Simulation summary

Q: What does r2SCAN+D4 give for alpha-B (under biaxial strain of -2.4% in the (0001) plane)?
A: The energy relative to the unstrained structure is 16.03 meV per atom and the half-trace of the in-plane stress tensor (compression negative) is -15.76 GPa.

Task: estimate the LDA result for Ru2Al3 (I4/mmm, #139) (+2% strain applied along the [100] axis).
Answer: DOS within ~0.2 eV of EF 0.269 states/eV per atom, energy relative to the unstrained structure 4.438 meV per atom and σ (uniaxial, tension positive) 5.369 GPa

Task: estimate the HSE06 result for KCs2P (Fm-3m, #225).
Answer: formation enthalpy -0.05 eV per atom

Task: estimate the PET-OMAD-S (machine-learned potential) result for Zn4P2IBr (I-4, #82) (remark: without LO-TO splitting).
Answer: maximum zone-center phonon frequency (no LO-TO splitting) 404 1/cm

Task: estimate the HSE06 result for TiPt4Al (Cmmm, #65) (+3% biaxial strain in (001), no Poisson relaxation).
Answer: DOS within ~0.2 eV of EF 0.359 states/eV per atom, energy relative to the unstrained structure 34.86 meV per atom and half-trace of the in-plane stress tensor (compression negative) 11.32 GPa

Task: estimate the HSE12s result for ZnMoN2 (P63/mmc) (+1.5% biaxial strain in the (10-10) plane).
Answer: calculated minimum direct band gap 2.253 eV

Task: estimate the LDA result for Na3MnH6 (R-3, #148) (under biaxial strain of -2.4% in the (11-20) plane).
Answer: net magnetic moment μ 0.20 μB/atom

Task: estimate the r2SCAN result for AuInSe2 (R3m).
Answer: formation enthalpy -0.20 eV per atom

Q: What does PBEsol give for Lu10PN (P2/m, #10)?
A: The Debye temperature from elastic constants is 208.0 K.

Task: estimate the SevenNet-l3i5 (machine-learned potential) result for Ti2SiC (P4/mmm) (-0.5% uniaxial strain along [100]).
Answer: lowest optical-branch frequency at the BZ center (negative for an imaginary mode) -198.6 1/cm

Task: estimate the SevenNet-l3i5 (machine-learned potential) result for Au2Ni4In2BC (I4/mmm, #139) (remark: without LO-TO splitting).
Answer: maximum zone-center phonon frequency (no LO-TO splitting) 833 1/cm

Q: What does r2SCAN give for Sn4O5 (I4/m, #87)?
A: The DOS within ~0.2 eV of EF is 0.353 states/eV per atom.